Computed values

When Bi segregated to the coincidence interface between Cu(001) and TiN(001) (substituting on the most open Cu site, one solute atom per 0.83 nm², matched at 13:9 surface cells, rotated by 33.7°, TiN strained by 1.5% and 1.5%) is calculated with r²SCAN (remark: not checked against measurements; an idealized interface, with no sites tried inside the TiN), the segregation energy relative to a substitutional site in bulk Cu (negative = favorable segregation) is -1.29 eV. We ran r²SCAN on Y in the symmetric tilt Σ3(111)/[1-10] GB of fcc Cu (substituting for Cu 2.1 Å from the boundary plane, one solute atom per 0.66 nm²) (remark: this method missed its lab check) and found that its segregation energy relative to a substitutional site in bulk Cu (negative = favorable segregation) is 0.10 eV.